{"formula": "Al2PbBr6", "sg": "#146", "xc": "DD-r²SCANH", "calculated VBM–CBM gap [eV]": 4.12}
{"formula": "La3CrO", "sg": "#221", "xc": "HSE", "calculated VBM–CBM gap [eV]": 0.00}
{"formula": "BaMgPdAl (11-20)", "sg": "#160", "case": "6.7 Å film", "xc": "HSE", "calculated VBM–CBM gap [eV]": 0.00}
{"formula": "KAuSe (100)", "sg": "#63", "case": "9.7 Å film", "xc": "HSE", "calculated VBM–CBM gap [eV]": 2.57}
{"formula": "Ba3Ag2Sn2", "case": "(001) film, about 8 Å thick (on the ordered crystal's own axes), with Pb for the outermost Sn", "xc": "HSE", "calculated VBM–CBM gap [eV]": 0.00}
{"formula": "SrPtPoO6 (11-20)", "sg": "#149", "case": "10.8 Å film", "xc": "HSE", "calculated VBM–CBM gap [eV]": 1.41}
{"formula": "Sc8RuCu2", "sg": "#12", "xc": "GGA-PBEsol", "calculated VBM–CBM gap [eV]": 0.00}
{"formula": "LiBa2AgP2", "sg": "#187", "xc": "r²SCAN+D3(BJ)-ATM+SOC", "calculated VBM–CBM gap [eV]": 0.78}
{"formula": "CsAsS3", "sg": "#71", "xc": "DSH", "calculated VBM–CBM gap [eV]": 3.93}
{"formula": "HgZn2S2Se (11-20)", "sg": "#156", "case": "9.9 Å film", "xc": "SCAN+rVV10", "calculated VBM–CBM gap [eV]": 1.59}
{"formula": "ordered K0.6Na0.4I (010)", "sg": "#71", "case": "10.3 Å film", "xc": "HSE12s", "calculated VBM–CBM gap [eV]": 4.80}
{"formula": "TiTaNi2Si2 (010)", "sg": "#38", "case": "7.9 Å film", "xc": "HSE", "calculated VBM–CBM gap [eV]": 0.00}